Simulation summary

Within WC, hcp titanium (+1.5% uniaxial strain along [1-100], other dimensions held) is found to have a density of states within about 0.2 eV of the Fermi level of 1.121 states/eV per atom.